Simulation summary

InRhF₆ (C2/m), two-dimensional (2D) nanosheet, 2 layers by optB88-vdW => me* 1.56 mₑ
CaZnCdTeO₆ (R3) by PBEsol => me* 0.30 mₑ
GaAl4N5 (I4/m) by LDA => me* 0.45 mₑ
ScSeCl (Pmmn), two-dimensional (2D) nanosheet, 3 layers by EV93 => me* 1.29 mₑ
K₂PdCdHgCl₈ (Cm) by PBEsol (remark: doubtful) => me* 2.42 mₑ
Hf₅SSe₉ (Cm) by rev-vdW-DF2 (remark: doubtful) => me* 0.44 mₑ
SrV₂O₆ (C2/m) by r2SCAN (remark: doubtful) => me* 2.08 mₑ
GaAlS₃ (R3c) by r2SCAN (remark: doubtful) => me* 0.50 mₑ
Ag2SnTiS4 (Pmn21) by r2SCAN+D3(BJ) (remark: doubtful) => me* 1.26 mₑ
Na₃LiMn₂Br₄Cl₄ (Pm) by PBEsol (remark: doubtful) => me* 2.04 mₑ
SrCa3Al4O10 (P1) by r2SCAN => me* 0.48 mₑ
LaSbO₄ (C2/c) by TM => me* 0.42 mₑ
In₃AsS₃ (Cm) by HSE03 => me* 0.14 mₑ
ZrSe₂ (Pca2₁) by LAK => me* 1.23 mₑ
Zn₄Sn₃SiP₈ (C2) by HSE06 => me* 0.38 mₑ
SiCO₄ (P1) by PBEsol => me* 0.62 mₑ
BeAg₂SnTe₃S (P1) by r2SCAN => me* 0.27 mₑ
Cd2Zn6SeSTe6 (Cm) by r2SCAN => me* 0.13 mₑ
Sb2Ga2O4SeS (I4mm) by vdW-DF2 => me* 0.30 mₑ
MgHg₂Te₃ (Cmc2₁) by r2SCAN => me* 0.07 mₑ
Ag₄Ga₄Se₇S (P1) by PBEsol+D3 => me* 0.06 mₑ
Sn₂ZrF₈ (C2/m) by HSE06 (remark: doubtful) => me* 1.19 mₑ
AlIn3Br12 (C2) by r2SCAN+D3(BJ) => me* 0.48 mₑ
Ge₃Sn₃Si₂ (Cm) by rSCAN => me* 0.12 mₑ